First-principles data

## tetragonal WNi2Ir [No. 119]
r2SCAN results
plasma energy ħω_p: 4.60 eV
vF,rms: 4.11 ×10⁵ m/s
λ × ρ0: 10.4 ×10⁻¹⁶ Ω m²
lowest free-carrier plasma energy: 4.46 eV
ωp,max: 4.86 eV
resistivity–mean free path product along the best axis: 8.86 ×10⁻¹⁶ Ω m²

## rhombohedral MgPt4CuGa2 [No. 166]
r2SCAN results
plasma energy ħω_p: 6.42 eV
vF,rms: 7.23 ×10⁵ m/s
λ × ρ0: 8.98 ×10⁻¹⁶ Ω m²
lowest free-carrier plasma energy: 5.90 eV
ωp,max: 6.66 eV
resistivity–mean free path product along the best axis: 8.44 ×10⁻¹⁶ Ω m²